ZrTeS4, 2D form by HSE => VBM depth below vacuum 6.45 eV
ZnCrAlS4 (Imma), Ga substituting for Al, 1 in 4 by HISS => theoretical max. energy gap near E_F 2.706 eV, theoretical energy of the lowest unoccupied state relative to the highest occupied state 2.706 eV, total magnetization of the cell 12 Bohr magnetons, maximum site-projected spin moment 2.972 Bohr magnetons